Al7 As5 Bi3 In1 in #160
functional: PBE0+SOC
calculated band gap Eg: 0.46 eV

Cu3TaSSe3 in R3m
functional: DFT (PBEsol)
calculated band gap Eg: 1.58 eV